r2SCAN gives Cd2HgSeTe2 [P3m1] (+1.5% biaxial strain in the (0001) plane) an elastic strain energy of 2.978 meV atom⁻¹ and a mean in-plane normal stress in the tension-positive convention of 1.051 GPa.
rigid-ion Morse (force field) gives Ge1 O4 Si1 [P21/c] (+2.25% [001] uniaxial strain, lateral dimensions fixed) an elastic strain energy of 6.230 meV atom⁻¹ and a uniaxial stress (tension positive) of 9.731 GPa.
PBE+U gives Gd2 Mo3 Si4 [P21/c] a cell volume per atom of 17.2 A^3/atom.
r2SCAN gives Ag3 Ga3 Ta1 Y1 [P-4m2] (+1.5% biaxial (110) strain at constant perpendicular cell length) (remark: doubtful) a DOS near EF (about ±0.2 eV) of 0.464 states/eV per atom.